Simulation summary

- (010) Pt3S2Se2Te2 surface (Cm), 5.8 Å film: DFT-PBEsol mean nearest-neighbour distance 2.408 Å, geometric slab thickness excluding atomic radii 4.302 Å, smallest interatomic separation 2.254 Å
- Fr2WF6 (Fm-3m), neutral Fr interstitial, 36-atom cell: DFT-r2SCAN maximum atomic displacement in the host lattice 0.134 Å
- Fe7Co5PdNi (P4mm): DFT-PBEsol enthalpy of formation 0.0 eV per atom
- TaAl (I41/amd), Ga replacing Al, 1 in 18: rMS-RPBEl N(E) within ~0.4 eV of EF 0.583 states/eV per atom
- Nb4Rh4AsP3 (Pm): DFT-PBEsol aggregate compressional wave velocity VP 6.322 km/s, polycrystalline transverse sound velocity 3.144 km/s, Debye temperature from elastic constants 433.4 K
- YNi2Sb2 (P4/nmm): DFT (LDA) (remark: doubtful: it includes the strain energy of another functional's geometry) enthalpy of formation -0.6 eV per atom
- La5In3O (Fmmm), Ge substituting for In (9-fold site), 1 in 12: DFT-r2SCAN substitution energy E_sub -0.6 eV
- MgIr2In (P4/mmm), neutral Ir-on-Mg antisite, 32-atom cell: DFT-r2SCAN average nearest-neighbor outward relaxation at the defect site -0.052 Å, maximum atomic displacement in the host lattice 0.052 Å
- (010) In5P2As2Sb surface (Cm), 4.3 Å film: HISS ionization potential 5.8 eV
- HfIr8 (I4/mmm), (100) surface, 8.2 Å film: DFT (LDA) N(E) within ~0.2 eV of EF 1.351 states/eV per atom
- Hf2SnS2Se4 (P3m1), As replacing Se (site 2 of 4), 1 in 16: optB88-vdW (remark: doubtful) net spin magnetic moment per cell 0.207 Bohr magnetons, largest single-site spin moment (m_max) 0.031 Bohr magnetons
- Pt3Pd2Zn4 (P-3m1), neutral missing Zn atom (next to 3 Pd, 4 Pt and 1 Zn), 36-atom cell, from the pure elements: SevenNet-0 (machine-learned potential) defect formation enthalpy ΔHf 1.7 eV
- HfPtNiZn (I-4m2), Zr substituting for Hf, 1 in 8: r2SCAN+SOC (remark: doubtful: it includes the strain energy of another functional's geometry) substitution energy E_sub 0.1 eV
- Ti5Co6Ni (C2/m), neutral Co vacancy (next to 5 Co, 2 Ni and 6 Ti), 24-atom cell, from the pure elements: r2SCAN+rVV10 (remark: doubtful: it includes the strain energy of another functional's geometry) defect formation enthalpy ΔHf 0.7 eV
- Mn3Re3Cd2Ge4 (Cmmm): r2SCAN+rVV10 enthalpy of formation 0.2 eV per atom
- Mg3Ru (I4/mmm), neutral missing Ru atom, 32-atom cell, Ru-rich: r2SCAN+SOC (remark: doubtful: it includes the strain energy of another functional's geometry) defect formation enthalpy ΔHf 0.4 eV